Relaxed structures from a DFT study of these cases:
- C on O's site with added F near the interface of amorphous HfO2 on amorphous InGaZnO4
- C on O's site near the interface of amorphous HfO2 on amorphous InGaZnO4

They can include metastable forms and reference structures, such as a clean host or a free molecule. Learned potentials proposed many of the starting structures, and made any amorphous part.

A periodic cell (CGa20Hf40In20O159Zn20, charge -1, net moment 1 μB), relaxed in HSE06:
260
Lattice="11 0 0 0 11 0 0 0 26.3517" pbc="T T T"
O 7.867 1.063 0.053
O 6.057 8.419 0.117
In 1.724 9.332 0.24
O 4.37 5.74 0.435
O 5.183 0.099 0.467
Ga 0.888 4.356 0.722
O 3.437 8.293 0.67
In 9.514 2.179 0.877
O 10.406 5.631 0.889
Zn 5.251 2.036 1.005
O 0.201 8 1.123
O 7.673 9.799 1.519
Zn 6.996 7.519 1.604
O 7.206 5.443 1.698
In 4.847 9.582 1.81
In 1.898 1.062 1.915
In 9.719 9.579 1.871
O 0.761 10.32 1.855
O 0.828 2.889 2.011
O 1.864 5.407 1.971
Zn 7.29 0.613 2.065
O 3.671 2.161 2.198
Ga 9.021 5.539 2.237
In 3.656 6.62 2.215
O 8.805 7.476 2.315
O 6.647 2.444 2.353
Ga 0.667 6.795 2.458
O 9.267 3.693 2.628
O 9.274 0.907 2.655
O 5.371 7.774 2.782
O 3.223 10.466 2.818
Zn 2.957 3.787 2.893
Zn 6.22 4.226 2.928
O 1.993 7.857 3.116
O 5.877 10.87 3.385
O 4.517 4.895 3.453
O 10.487 5.954 3.633
Ga 1.65 9.648 3.574
Zn 4.254 0.948 3.713
Zn 8.201 2.472 3.846
In 0.13 3.88 3.798
O 10.323 9.334 3.927
O 1.25 0.644 4.1
O 7.696 6.027 4.53
In 9.147 7.634 4.521
In 10.234 0.4 4.622
O 2.018 4.048 4.585
In 5.821 7.231 4.751
Ga 6.883 10.418 4.829
O 3.708 6.86 4.916
O 6.814 3.31 5.018
O 7.32 8.687 4.961
O 8.221 0.696 5.243
O 10.224 2.67 5.189
O 3.781 1.74 5.395
O 2.105 9.48 5.414
In 3.671 4.863 5.533
Ga 7.297 4.849 5.887
In 2.055 0.66 6.106
Zn 5.488 2.168 6.063
Ga 3.031 8.054 6.092
O 6.015 0.124 6.294
O 5.676 5.653 6.288
O 9.949 7.545 6.456
O 0.013 10.796 6.53
O 4.796 8.492 6.667
Zn 0.414 8.844 6.796
Ga 10.67 3.075 6.94
Ga 7.808 0.982 7.114
O 1.853 7.46 7.339
O 0.108 4.804 7.364
O 8.371 4.912 7.383
Ga 4.932 10.158 7.436
O 1.047 1.978 7.594
O 3.351 4.543 7.551
Ga 9.797 6.125 7.568
O 6.525 2.254 7.709
Zn 5.615 7.007 7.714
O 3.198 10.732 7.681
O 9.25 2.189 7.789
Zn 1.777 5.644 8.04
O 8.557 10.616 8.083
In 10.466 0.441 8.53
O 7.25 7.305 8.669
O 0.656 9.56 8.84
In 7.843 3.493 8.94
O 5.857 10.417 8.952
Zn 1.993 2.36 9.221
Ga 4.244 4.579 9.25
O 4.57 6.498 9.243
O 10.328 6.698 9.29
In 7.621 9.22 9.263
Ga 2.427 10.099 9.258
Zn 5.593 1.388 9.428
O 3.926 2.737 9.61
O 6.128 4.498 9.982
O 2.443 5.508 10.011
O 3.663 8.997 10.045
Ga 10.962 8.355 10.07
O 2.074 0.589 10.201
O 7.278 1.988 10.292
O 10.175 0.911 10.529
O 9.13 4.009 10.525
In 6.359 6.622 10.533
Ga 3.206 7.215 10.52
O 9.314 8.976 10.573
Ga 9.673 5.744 10.743
O 1.063 3.034 10.811
O 1.442 7.941 11.098
O 6.525 8.77 11.058
O 5.102 0.648 11.19
Ga 4.977 9.83 11.187
In 8.392 0.753 11.519
Ga 1.763 4.562 11.515
In 3.489 1.87 11.614
O 8.201 6.423 11.566
Zn 6.716 3.297 11.736
Zn 0.762 0.511 11.751
O 4.557 6.775 11.848
O 0.089 5.38 11.863
O 3.467 4.019 12.064
In 10.29 3.248 12.151
In 8.622 8.409 12.52
O 0.144 9.843 12.592
Ga 4.443 5.282 12.882
O 4.382 9.443 12.888
O 7.508 2.005 12.984
Ga 1.025 8.277 12.995
O 8.133 10.423 13.041
C 2.412 0.838 13.081
O 6.137 4.535 13.132
O 10.453 1.549 13.284
O 2.021 6.644 13.448
O 10.375 7.429 13.402
O 1.087 3.818 13.524
Zn 7.822 5.702 13.631
Zn 5.609 8.253 13.601
O 7.284 7.543 13.806
O 9.433 4.505 13.862
Zn 10.1 10.645 13.963
Hf 0.204 5.659 14.096
Zn 3.222 10.375 14.137
Hf 1.265 2.012 14.435
Hf 7.304 0.943 14.684
O 4.232 5.477 14.72
O 1.834 8.799 14.743
O 5.538 2.233 15.148
Hf 2.964 7.098 15.277
Hf 5.664 4.211 15.381
O 4.717 8.123 15.381
O 0.539 0.235 15.532
O 8.829 10.814 15.47
O 7.364 5.12 15.586
O 8.333 2.312 15.767
O 2.731 2.475 15.833
O 1.625 5.608 15.818
O 5.953 10.787 15.759
O 10.993 2.73 15.944
O 10.175 5.951 15.874
Hf 9.157 4.21 16.134
O 3.267 10.632 16.114
Hf 9.895 1.088 16.584
Hf 4.42 1.198 16.551
Hf 1.291 9.697 16.707
Hf 5.792 9.008 16.827
O 7.47 8.012 16.964
O 2.359 7.812 17.148
O 10.76 8.22 17.132
O 5.404 4.323 17.336
Hf 0.547 6.361 17.408
Hf 1.692 3.296 17.453
O 10.843 4.304 17.639
O 8.293 4.612 17.927
O 10.405 10.565 17.863
O 5.787 1.458 18.046
O 5.057 7.401 17.977
Hf 9.013 8.741 18.146
Hf 6.721 6.089 18.175
O 9.287 1.95 18.325
O 3.425 2.278 18.252
O 2.178 10.23 18.388
O 2.058 5.107 18.537
O 5.038 9.922 18.552
O 7.899 10.371 18.591
O 0.991 1.953 18.679
Hf 3.498 8.486 19.036
Hf 5.178 3.208 19.133
O 8.102 7.167 19.216
Hf 9.779 3.766 19.286
O 10.567 6.106 19.314
Hf 9.628 0.406 19.663
Hf 2.508 0.823 19.693
O 5.814 5.279 19.723
O 1.646 7.75 19.719
Hf 6.266 0.246 19.752
O 9.95 8.908 19.994
O 6.791 2.495 20.163
O 4.508 1.263 20.375
Hf 1.355 5.739 20.35
O 8.603 4.77 20.536
O 0.474 0.162 20.636
O 2.953 9.913 20.637
O 0.381 4.018 20.721
O 4.232 7.592 20.688
O 9.649 2.2 20.774
O 4.143 3.818 20.788
O 8.067 0.168 20.94
Hf 9.243 6.683 20.909
Hf 0.77 9.104 21.046
O 2.236 1.99 21.39
O 5.959 9.911 21.455
Hf 4.653 5.705 21.596
Hf 7.501 3.534 21.729
O 0.145 7.011 21.751
Hf 0.345 2.236 21.868
O 7.895 7.82 21.871
O 2.522 5.899 21.973
Hf 4.096 2.321 22.311
O 6.496 5.2 22.293
Hf 4.163 9.211 22.259
Hf 7.877 9.77 22.4
O 2.058 8.667 22.614
O 10.05 9.548 22.584
O 4.01 0.217 22.845
O 6.132 2.416 22.875
O 8.942 5.639 22.865
O 5.08 7.38 23.101
O 4.136 4.28 23.211
O 8.665 2.915 23.269
Hf 1.527 6.934 23.432
O 0.584 0.822 23.46
O 0.366 3.389 23.526
Hf 7.238 6.72 23.558
O 8.493 0.109 24.019
O 7.238 8.758 24.122
O 3.239 2.109 24.292
Hf 9.674 4.428 24.35
Hf 10.383 10.419 24.375
O 3.955 9.266 24.509
O 6.106 0.312 24.57
Hf 7.277 2.005 24.581
O 0.088 6.026 24.597
O 2.958 6.341 24.692
Hf 4.11 0.241 24.866
O 5.888 5.842 24.896
O 0.607 8.643 24.902
Hf 1.184 2.07 25.002
Hf 3.999 4.368 25.173
O 8.494 6.346 25.262
Hf 4.577 7.427 25.325
O 8.238 3.599 25.628
O 5.559 3.076 25.727
Hf 7.273 10.032 25.784
O 10.774 0.823 25.922
O 10.742 3.357 25.948
Hf 10.157 7.287 25.864
O 9.295 9.25 25.89
O 2.255 3.704 25.992
O 2.367 0.388 26.116
Zn 6.867 4.845 26.25

A periodic cell (CGa20Hf40In20O159Zn20, charge -1, net moment 1 μB), relaxed in HSE06:
260
Lattice="11 0 0 0 11 0 0 0 26.3517" pbc="T T T"
O 7.874 1.063 0.055
O 6.056 8.424 0.123
In 1.719 9.332 0.251
O 4.369 5.743 0.439
O 5.18 0.098 0.473
Ga 0.887 4.354 0.731
O 3.431 8.292 0.676
In 9.516 2.174 0.881
O 10.409 5.637 0.892
Zn 5.247 2.036 1.001
O 0.191 8.003 1.134
O 7.683 9.799 1.519
Zn 6.985 7.51 1.605
O 7.203 5.442 1.691
In 4.84 9.577 1.812
In 1.893 1.055 1.92
In 9.715 9.568 1.892
O 0.751 10.317 1.871
O 0.829 2.884 2.022
O 1.856 5.404 1.983
Zn 7.286 0.608 2.069
O 3.665 2.151 2.195
Ga 9.017 5.539 2.226
In 3.649 6.607 2.223
O 6.648 2.442 2.337
O 8.794 7.474 2.326
Ga 0.658 6.791 2.466
O 9.273 3.697 2.612
O 9.264 0.921 2.684
O 5.358 7.768 2.785
O 3.219 10.456 2.838
Zn 2.95 3.773 2.904
Zn 6.215 4.22 2.915
O 1.984 7.856 3.123
O 5.882 10.862 3.381
O 4.514 4.873 3.454
O 10.474 5.95 3.639
Ga 1.642 9.644 3.587
Zn 4.258 0.942 3.707
Zn 8.216 2.467 3.82
In 0.117 3.874 3.807
O 10.295 9.329 3.96
O 1.24 0.626 4.111
O 7.661 6.015 4.516
In 9.117 7.615 4.53
O 2.004 4.034 4.593
In 10.229 0.391 4.662
In 5.788 7.211 4.753
Ga 6.858 10.392 4.846
O 3.683 6.807 4.91
O 6.827 3.289 4.988
O 7.291 8.661 4.979
O 10.19 2.66 5.19
O 8.209 0.658 5.271
O 3.783 1.768 5.374
O 2.034 9.439 5.441
In 3.66 4.808 5.558
Ga 7.273 4.832 5.861
Zn 5.528 2.11 5.998
In 2.043 0.696 6.102
Ga 2.976 7.996 6.072
O 5.934 0.089 6.263
O 5.645 5.613 6.287
O 9.903 7.513 6.473
O 0.003 10.851 6.606
O 4.737 8.466 6.652
Zn 0.356 8.833 6.747
Ga 10.705 3.039 6.937
Ga 7.922 1.004 7.117
O 1.835 7.377 7.329
O 0.09 4.785 7.356
O 8.339 4.897 7.359
Ga 4.879 10.132 7.413
O 1.191 2.095 7.479
O 6.573 2.212 7.643
O 3.357 4.493 7.6
Ga 9.781 6.082 7.581
Zn 5.525 6.969 7.705
O 3.149 10.724 7.695
O 9.31 2.181 7.859
Zn 1.762 5.578 8.058
O 8.558 10.598 8.097
O 7.172 7.312 8.632
In 10.467 0.361 8.711
O 0.528 9.311 8.741
In 7.737 3.538 8.881
O 5.789 10.426 8.946
Ga 2.25 9.979 9.139
Zn 2.085 2.25 9.165
O 4.446 6.594 9.243
In 7.599 9.199 9.218
Zn 5.541 1.386 9.311
Ga 4.191 4.598 9.302
O 10.233 6.535 9.358
O 3.963 2.608 9.652
O 6.048 4.629 9.84
O 1.422 0.443 9.871
Ga 10.89 8.186 10.047
O 2.43 5.418 10.072
O 3.514 9.066 10.099
O 7.015 2.208 10.304
In 6.307 6.666 10.502
Ga 3.13 7.193 10.532
O 9.28 8.9 10.544
O 9.64 0.949 10.58
O 8.898 3.978 10.622
O 1.141 2.967 10.702
Ga 9.603 5.662 10.891
O 6.496 8.801 11.031
O 1.378 7.848 11.091
Ga 4.907 9.778 11.171
O 5.391 0.548 11.303
In 7.714 0.643 11.448
In 10.275 2.699 11.564
Ga 1.758 4.439 11.611
O 8.116 6.419 11.604
Zn 1.167 0.272 11.842
In 3.902 1.99 11.754
Zn 7.062 3.534 11.818
O 4.537 6.826 11.848
O 0.014 5.145 11.903
O 3.617 4.056 11.975
In 8.631 8.422 12.51
O 0.146 9.802 12.561
Ga 4.51 5.332 12.879
O 4.303 9.443 12.88
C 2.689 0.85 13.002
O 7.585 2.039 13.014
Ga 0.981 8.227 13.015
O 8.098 10.428 13.049
O 10.804 1.563 13.18
O 6.208 4.615 13.182
O 10.35 7.335 13.323
O 1.369 3.874 13.509
O 1.981 6.65 13.471
Zn 5.597 8.325 13.626
Zn 10.04 10.816 13.741
Zn 7.831 5.826 13.774
O 7.283 7.651 13.844
O 9.351 4.592 14.043
Hf 0.179 5.547 14.077
Zn 3.223 10.324 14.226
Hf 1.436 2.079 14.416
Hf 7.388 1.025 14.745
O 4.231 5.503 14.701
O 1.817 8.822 14.754
O 5.636 2.284 15.174
Hf 2.937 7.088 15.282
Hf 5.648 4.263 15.428
O 4.686 8.151 15.372
O 9.001 10.954 15.397
O 0.718 0.334 15.563
O 8.442 2.393 15.803
O 2.888 2.547 15.83
O 7.294 5.261 15.752
O 6.045 10.819 15.766
O 0.165 2.829 15.855
O 1.672 5.558 15.87
O 10.241 6.017 15.911
O 3.366 10.645 16.148
Hf 9.151 4.314 16.163
Hf 4.485 1.238 16.565
Hf 10.063 1.186 16.569
Hf 1.271 9.72 16.723
Hf 5.774 9.041 16.82
O 7.463 8.063 16.966
O 2.352 7.819 17.147
O 10.773 8.246 17.159
Hf 1.756 3.357 17.42
O 5.341 4.322 17.358
Hf 0.581 6.387 17.433
O 10.852 4.3 17.64
O 10.439 10.597 17.819
O 8.29 4.634 17.985
O 5.053 7.419 17.964
O 5.83 1.481 18.063
Hf 9.018 8.759 18.145
Hf 6.734 6.109 18.152
O 9.333 1.966 18.314
O 3.454 2.29 18.265
O 2.195 10.226 18.389
O 1.025 1.946 18.572
O 2.079 5.121 18.565
O 5.061 9.937 18.563
O 7.928 10.399 18.597
Hf 3.506 8.497 19.038
Hf 5.191 3.225 19.159
O 8.115 7.183 19.207
Hf 9.793 3.775 19.291
O 10.579 6.109 19.323
Hf 9.636 0.418 19.64
Hf 2.519 0.843 19.67
O 5.827 5.293 19.715
O 1.655 7.758 19.722
Hf 6.284 0.26 19.766
O 9.967 8.945 19.982
O 6.812 2.51 20.181
O 4.525 1.279 20.38
Hf 1.361 5.744 20.369
O 0.491 0.185 20.611
O 8.63 4.777 20.564
O 2.964 9.928 20.636
O 0.403 4.013 20.722
O 4.242 7.608 20.69
O 9.669 2.2 20.768
O 4.149 3.834 20.802
O 8.084 0.178 20.942
Hf 9.249 6.69 20.91
Hf 0.783 9.126 21.04
O 2.244 1.998 21.375
O 5.972 9.924 21.464
Hf 4.661 5.723 21.597
Hf 7.507 3.552 21.741
O 0.148 7.021 21.755
Hf 0.354 2.231 21.87
O 7.905 7.829 21.873
O 2.531 5.919 21.984
Hf 4.1 2.328 22.317
O 6.499 5.217 22.298
Hf 4.169 9.224 22.26
Hf 7.889 9.781 22.398
O 2.062 8.684 22.613
O 10.065 9.559 22.582
O 4.018 0.227 22.85
O 6.136 2.427 22.886
O 8.943 5.649 22.882
O 5.083 7.391 23.106
O 4.137 4.287 23.218
O 8.677 2.915 23.268
Hf 1.528 6.955 23.439
O 0.595 0.823 23.463
O 0.371 3.389 23.531
Hf 7.242 6.732 23.566
O 8.5 0.117 24.019
O 7.245 8.768 24.122
O 3.238 2.112 24.298
Hf 9.681 4.429 24.351
Hf 10.389 10.422 24.378
O 3.956 9.273 24.513
O 6.109 0.317 24.579
Hf 7.285 2.006 24.581
O 0.09 6.032 24.598
O 2.956 6.35 24.698
Hf 4.112 0.245 24.872
O 5.889 5.852 24.9
O 0.615 8.645 24.906
Hf 1.188 2.075 25.006
Hf 3.997 4.374 25.177
O 8.492 6.359 25.275
Hf 4.575 7.433 25.328
O 8.239 3.604 25.622
O 5.559 3.084 25.731
Hf 7.28 10.034 25.786
O 10.779 0.825 25.927
Hf 10.158 7.291 25.865
O 9.3 9.253 25.885
O 10.742 3.358 25.955
O 2.254 3.707 25.999
O 2.368 0.385 26.127
Zn 6.862 4.839 26.246

A periodic cell (CGa20Hf40In20O159Zn20, charge -2), relaxed in HSE06:
260
Lattice="11 0 0 0 11 0 0 0 26.3517" pbc="T T T"
O 7.913 1.1 0.054
O 6.059 8.446 0.134
In 1.719 9.344 0.256
O 4.363 5.76 0.447
O 5.193 0.112 0.475
Ga 0.858 4.36 0.725
O 3.431 8.308 0.688
In 9.582 2.141 0.92
O 10.393 5.643 0.883
Zn 5.24 2.051 1.001
O 0.184 8.007 1.146
O 7.714 9.819 1.504
Zn 6.972 7.508 1.606
O 7.201 5.45 1.684
In 4.844 9.59 1.816
In 1.901 1.055 1.931
In 9.722 9.547 1.911
O 0.759 10.316 1.893
Zn 7.294 0.626 2.044
O 0.774 2.857 1.996
O 1.842 5.402 1.973
O 3.656 2.162 2.192
Ga 9.012 5.55 2.225
In 3.647 6.605 2.24
O 6.646 2.453 2.325
O 8.777 7.482 2.338
Ga 0.659 6.793 2.477
O 9.264 3.709 2.616
O 9.26 0.936 2.73
O 5.351 7.772 2.799
Zn 2.942 3.786 2.888
Zn 6.225 4.223 2.913
O 3.238 10.476 2.865
O 1.99 7.858 3.124
O 5.903 10.88 3.326
O 4.517 4.853 3.435
O 10.464 5.956 3.637
Ga 1.67 9.65 3.601
Zn 4.29 0.975 3.729
Zn 8.215 2.459 3.809
In 0.088 3.864 3.809
O 10.273 9.327 3.979
O 1.249 0.62 4.13
O 7.654 6.006 4.519
In 9.093 7.616 4.545
O 1.97 4.049 4.555
In 10.229 0.377 4.694
In 5.76 7.183 4.769
Ga 6.822 10.381 4.829
O 3.66 6.725 4.9
O 6.848 3.271 4.974
O 7.26 8.65 4.984
O 10.184 2.632 5.204
O 8.184 0.605 5.32
O 3.771 1.94 5.339
O 2.048 9.412 5.442
In 3.666 4.696 5.556
Ga 7.282 4.809 5.858
Zn 5.555 2.079 5.992
Ga 2.955 7.929 6.046
O 5.667 0.06 6.054
In 2.076 0.716 6.105
O 5.642 5.559 6.276
O 9.892 7.506 6.478
O 4.721 8.39 6.632
O 0.033 10.852 6.623
Zn 0.365 8.822 6.749
Ga 10.741 3.019 6.945
Ga 8.037 1.003 7.153
O 0.098 4.776 7.311
O 1.812 7.345 7.312
O 8.349 4.854 7.356
Ga 4.859 10.078 7.35
O 1.255 2.119 7.459
O 6.625 2.134 7.615
O 3.361 4.461 7.602
Ga 9.783 6.059 7.57
Zn 5.521 6.909 7.701
O 3.15 10.704 7.689
O 9.371 2.161 7.903
Zn 1.766 5.547 8.053
O 8.615 10.539 8.069
O 7.179 7.263 8.607
O 0.554 9.276 8.743
In 10.487 0.286 8.765
O 5.877 10.413 8.792
In 7.731 3.512 8.892
Ga 2.272 9.956 9.145
Zn 2.087 2.232 9.186
O 4.442 6.551 9.228
In 7.609 9.156 9.181
Zn 5.528 1.319 9.289
Ga 4.179 4.557 9.32
O 10.242 6.488 9.343
O 3.969 2.567 9.654
O 6.054 4.601 9.828
O 1.429 0.42 9.876
O 2.409 5.398 10.045
Ga 10.908 8.132 10.039
O 3.547 9.038 10.087
O 6.987 2.183 10.29
In 6.31 6.636 10.492
Ga 3.131 7.157 10.52
O 9.297 8.852 10.512
O 9.574 0.869 10.582
O 1.05 3.005 10.635
O 8.908 3.926 10.64
Ga 9.611 5.612 10.885
O 6.508 8.765 10.986
O 1.403 7.859 11.082
O 5.396 0.449 11.23
Ga 4.9 9.685 11.247
In 7.632 0.585 11.439
In 10.254 2.582 11.549
Ga 1.727 4.42 11.599
O 8.123 6.385 11.587
In 3.906 1.931 11.786
Zn 7.019 3.502 11.808
O 4.537 6.782 11.808
Zn 1.349 0.195 11.877
O 3.603 4.047 11.92
O 0.051 5.255 11.901
In 8.648 8.392 12.484
O 0.173 9.832 12.541
Ga 4.48 5.307 12.867
O 4.366 9.327 12.945
O 7.457 1.984 13.001
Ga 1.001 8.258 13.023
O 8.095 10.38 13.021
C 2.664 0.954 13.084
O 6.193 4.603 13.174
O 10.643 1.65 13.304
O 10.367 7.385 13.349
O 1.352 3.923 13.498
O 2.006 6.689 13.472
Zn 5.673 8.295 13.73
Zn 10.005 10.831 13.685
Zn 7.841 5.785 13.768
O 7.348 7.614 13.857
O 9.375 4.601 14.049
Hf 0.188 5.59 14.07
Zn 3.252 10.4 14.148
Hf 1.398 2.108 14.369
O 4.235 5.516 14.69
Hf 7.343 1.028 14.758
O 1.826 8.842 14.767
O 5.592 2.297 15.197
Hf 2.954 7.123 15.282
Hf 5.651 4.276 15.428
O 4.731 8.13 15.447
O 8.96 10.945 15.373
O 0.696 0.366 15.578
O 7.306 5.247 15.75
O 8.385 2.399 15.796
O 6.017 10.825 15.782
O 2.82 2.552 15.864
O 0.076 2.867 15.925
O 1.68 5.608 15.866
O 10.245 6.031 15.922
O 3.348 10.641 16.139
Hf 9.195 4.297 16.163
Hf 10.018 1.183 16.533
Hf 4.428 1.254 16.565
Hf 1.305 9.764 16.697
Hf 5.798 9.064 16.866
O 7.48 8.068 16.971
O 2.379 7.846 17.165
O 10.79 8.28 17.157
Hf 1.719 3.364 17.441
O 5.34 4.353 17.365
Hf 0.592 6.423 17.428
O 10.867 4.362 17.679
O 10.423 10.623 17.822
O 8.305 4.643 17.985
O 5.081 7.447 18.018
O 5.803 1.497 18.064
Hf 9.034 8.778 18.141
Hf 6.748 6.118 18.151
O 9.327 1.99 18.298
O 3.438 2.303 18.28
O 2.197 10.268 18.398
O 2.091 5.144 18.577
O 5.052 9.963 18.595
O 7.912 10.408 18.586
O 1.009 1.999 18.664
Hf 3.505 8.522 19.044
Hf 5.184 3.244 19.153
O 8.124 7.201 19.212
Hf 9.79 3.787 19.287
O 10.589 6.164 19.336
Hf 9.645 0.444 19.624
Hf 2.515 0.867 19.688
O 5.838 5.305 19.724
O 1.661 7.786 19.739
Hf 6.282 0.287 19.761
O 9.969 8.971 19.987
O 6.809 2.531 20.177
O 4.524 1.302 20.398
Hf 1.361 5.765 20.366
O 0.486 0.204 20.63
O 8.633 4.799 20.564
O 0.389 4.049 20.749
O 4.243 7.632 20.705
O 2.958 9.95 20.654
O 9.669 2.218 20.754
O 4.152 3.854 20.807
O 8.089 0.193 20.932
Hf 9.254 6.712 20.907
Hf 0.785 9.147 21.048
O 2.245 2.02 21.404
O 5.974 9.949 21.475
Hf 4.663 5.743 21.594
Hf 7.507 3.577 21.732
O 0.148 7.049 21.77
Hf 0.347 2.256 21.867
O 7.907 7.851 21.878
O 2.535 5.939 21.986
Hf 4.103 2.35 22.322
O 6.497 5.238 22.305
Hf 4.172 9.243 22.266
Hf 7.889 9.802 22.39
O 2.066 8.705 22.627
O 10.068 9.57 22.591
O 4.025 0.25 22.863
O 6.148 2.454 22.893
O 8.937 5.666 22.881
O 5.082 7.413 23.113
O 8.71 2.912 23.229
O 4.136 4.305 23.224
Hf 1.53 6.971 23.435
O 0.591 0.841 23.47
O 0.386 3.405 23.538
Hf 7.238 6.756 23.57
O 8.509 0.141 24.018
O 7.236 8.799 24.121
O 3.24 2.132 24.315
Hf 9.682 4.443 24.329
Hf 10.396 10.43 24.377
O 3.964 9.295 24.524
O 6.122 0.347 24.59
Hf 7.32 2.021 24.561
O 0.093 6.042 24.597
O 2.955 6.369 24.706
Hf 4.125 0.265 24.883
O 5.884 5.88 24.908
O 0.623 8.658 24.914
Hf 1.19 2.087 25.005
Hf 3.983 4.391 25.182
O 8.488 6.414 25.267
Hf 4.573 7.452 25.335
O 8.204 3.66 25.545
O 5.542 3.115 25.749
Hf 7.291 10.052 25.784
O 10.808 0.816 25.944
O 10.714 3.357 25.947
Hf 10.161 7.303 25.859
O 9.307 9.266 25.871
O 2.235 3.727 26.001
O 2.383 0.391 26.142
Zn 6.828 4.834 26.249
